{"compound": "Sn2Te3", "space_group": "Pnma", "system": "two-dimensional (2D) nanosheet, 1 layer", "method": "HSE12", "electron affinity [eV]": 4.81}
{"compound": "CuZn8", "space_group": "I4/mmm", "system": "substitutional In impurity at the Zn site (next to 2 Cu and 10 Zn), 1 in 24", "method": "MS-PBEl", "remark": "doubtful: it includes the strain energy of another functional's geometry", "substitution energy [eV]": 0.66}
{"compound": "NbW3S6Te2", "space_group": "Cm", "system": "neutral S vacancy (site 4 of 6), 24-atom cell", "method": "HSE06+D3(BJ)", "density of states within about 0.4 eV of the Fermi level [states/eV per atom]": 0.262}
{"compound": "SnSi13", "space_group": "Imm2", "system": "substitutional As impurity at the Si site (site 1 of 7), 1 in 26", "method": "optB86b-vdW", "remark": "doubtful: it includes the strain energy of another functional's geometry", "substitution energy [eV]": 0.54}
{"compound": "Ni3AsS", "system": "(010)-cut slab, about 13 Å thick (on the ordered crystal's own axes)", "method": "HSE06", "work function [eV]": 4.90}
{"compound": "(100)-oriented Ni2SeTe2 surface", "space_group": "P-1", "system": "10.9 Å film", "method": "HSEsol", "remark": "doubtful: it includes the strain energy of another functional's geometry", "surface energy [J/m2]": 0.27}
{"compound": "Zr2TaNbSe4Te4", "space_group": "C2/m", "method": "BEEF-vdW", "density of states within about 0.4 eV of the Fermi level [states/eV per atom]": 0.426}
{"compound": "Zr4NS", "space_group": "I4_1md", "method": "optB86b-vdW", "density of states within about 0.4 eV of the Fermi level [states/eV per atom]": 0.539}
{"compound": "A15 Nb3Ga", "method": "rSCAN", "density of states within about 0.4 eV of the Fermi level [states/eV per atom]": 1.205}
{"compound": "Sn2S3Te", "system": "Sb substituting for S (site 2 of 3) in a sheet, 1 in 18", "method": "HSE06", "calculated widest gap near the Fermi level [eV]": 0.494, "calculated gap between filled and empty levels [eV]": 0.000}
{"compound": "(100)-oriented Sc5PSe4 surface", "space_group": "I4/m", "system": "4.3 Å film", "method": "HSE06", "calculated band gap [eV]": 0.00}
{"compound": "(110)-oriented B1 zinc monoxide surface", "system": "4.5 Å film", "method": "HSE03", "calculated band gap [eV]": 0.17, "experimental value": "ZnO (phase not stated): band gap = 3.4 eV (intrinsic, undoped)"}